DFT results

RhNbO4 in I41md, at 600 K by r²SCAN => frequency at which the normalised accumulated lattice thermal conductivity reaches 50% 82 cm^-1, frequency at which the normalised accumulated lattice thermal conductivity reaches 90% 246 cm^-1
TiAlFeO₅ in #36, at 600 kelvin by r²SCAN+U => frequency at which the normalised accumulated lattice thermal conductivity reaches 50% 75 cm^-1, frequency at which the normalised accumulated lattice thermal conductivity reaches 90% 241 cm^-1
K2AuP in Cmcm, at 300 K by r²SCAN+rVV10 => frequency at which the normalised accumulated lattice thermal conductivity reaches 50% 35 cm^-1, frequency at which the normalised accumulated lattice thermal conductivity reaches 90% 125 cm^-1
BaAgAuGeSe4 in C2, at 300 K by r²SCAN+rVV10 => frequency at which the normalised accumulated lattice thermal conductivity reaches 50% 24 cm^-1, frequency at which the normalised accumulated lattice thermal conductivity reaches 90% 72 cm^-1
CoCuO₃ in #148, at 300 kelvin by r²SCAN+U => frequency at which the normalised accumulated lattice thermal conductivity reaches 50% 101 cm^-1, frequency at which the normalised accumulated lattice thermal conductivity reaches 90% 209 cm^-1
Mg₃CaCs₄F₁₂ in #166, at 600 kelvin by r²SCAN => frequency at which the normalised accumulated lattice thermal conductivity reaches 50% 40 cm^-1, frequency at which the normalised accumulated lattice thermal conductivity reaches 90% 224 cm^-1
Ca₂Sr₂SbAsO in #107, at 600 kelvin by r²SCAN+rVV10 => frequency at which the normalised accumulated lattice thermal conductivity reaches 50% 52 cm^-1, frequency at which the normalised accumulated lattice thermal conductivity reaches 90% 222 cm^-1
Sn₃Ca₉N₂ in #164, at 600 kelvin by r²SCAN => frequency at which the normalised accumulated lattice thermal conductivity reaches 50% 49 cm^-1, frequency at which the normalised accumulated lattice thermal conductivity reaches 90% 134 cm^-1
CrSmS₃ in #62, at 600 kelvin by r²SCAN => frequency at which the normalised accumulated lattice thermal conductivity reaches 50% 61 cm^-1, frequency at which the normalised accumulated lattice thermal conductivity reaches 90% 193 cm^-1
Y₄Te₂SeS₄ in #12, at 300 kelvin by r²SCAN+rVV10 => frequency at which the normalised accumulated lattice thermal conductivity reaches 50% 47 cm^-1, frequency at which the normalised accumulated lattice thermal conductivity reaches 90% 239 cm^-1
ZnGeTeO₆ in #149, at 300 kelvin by r²SCAN => frequency at which the normalised accumulated lattice thermal conductivity reaches 50% 84 cm^-1, frequency at which the normalised accumulated lattice thermal conductivity reaches 90% 316 cm^-1
Ni2FePdO6 in R3, at 300 K by r²SCAN+U => frequency at which the normalised accumulated lattice thermal conductivity reaches 50% 82 cm^-1, frequency at which the normalised accumulated lattice thermal conductivity reaches 90% 181 cm^-1
LuY3O6 in C2, at 600 K by r²SCAN => frequency at which the normalised accumulated lattice thermal conductivity reaches 50% 54 cm^-1, frequency at which the normalised accumulated lattice thermal conductivity reaches 90% 97 cm^-1
Sc2TeO6 in P321, at 600 K by r²SCAN => frequency at which the normalised accumulated lattice thermal conductivity reaches 50% 64 cm^-1, frequency at which the normalised accumulated lattice thermal conductivity reaches 90% 157 cm^-1
magnesium ditantalate (MgTa₂O₆) in #31, at 300 kelvin by r²SCAN => frequency at which the normalised accumulated lattice thermal conductivity reaches 50% 78 cm^-1, frequency at which the normalised accumulated lattice thermal conductivity reaches 90% 161 cm^-1
VKOF₃ in #62, at 300 kelvin by r²SCAN+U => frequency at which the normalised accumulated lattice thermal conductivity reaches 50% 53 cm^-1, frequency at which the normalised accumulated lattice thermal conductivity reaches 90% 400 cm^-1
lithium orthotellurate (Li₆TeO₆) in #148, at 300 kelvin by r²SCAN => frequency at which the normalised accumulated lattice thermal conductivity reaches 50% 64 cm^-1, frequency at which the normalised accumulated lattice thermal conductivity reaches 90% 235 cm^-1
Ba2Lu2O5 in Ima2, at 300 K by r²SCAN => frequency at which the normalised accumulated lattice thermal conductivity reaches 50% 37 cm^-1, frequency at which the normalised accumulated lattice thermal conductivity reaches 90% 142 cm^-1
Ga₂ZnSe₃S in #1, at 600 kelvin by r²SCAN => frequency at which the normalised accumulated lattice thermal conductivity reaches 50% 42 cm^-1, frequency at which the normalised accumulated lattice thermal conductivity reaches 90% 72 cm^-1
AlLiK₂P₂ in #72, at 300 kelvin by r²SCAN => frequency at which the normalised accumulated lattice thermal conductivity reaches 50% 66 cm^-1, frequency at which the normalised accumulated lattice thermal conductivity reaches 90% 186 cm^-1
BaCr₂P₄O₁₄ in #2, at 600 kelvin by r²SCAN+U => frequency at which the normalised accumulated lattice thermal conductivity reaches 50% 77 cm^-1, frequency at which the normalised accumulated lattice thermal conductivity reaches 90% 335 cm^-1
CaSr₂Ba₃Te₆ in #12, at 600 kelvin by r²SCAN+rVV10 => frequency at which the normalised accumulated lattice thermal conductivity reaches 50% 42 cm^-1, frequency at which the normalised accumulated lattice thermal conductivity reaches 90% 82 cm^-1
Sr₅Sb₃F in #140, at 600 kelvin by r²SCAN+rVV10 => frequency at which the normalised accumulated lattice thermal conductivity reaches 50% 39 cm^-1, frequency at which the normalised accumulated lattice thermal conductivity reaches 90% 115 cm^-1
TaBO4 in I41/amd, at 300 K by r²SCAN => frequency at which the normalised accumulated lattice thermal conductivity reaches 50% 96 cm^-1, frequency at which the normalised accumulated lattice thermal conductivity reaches 90% 231 cm^-1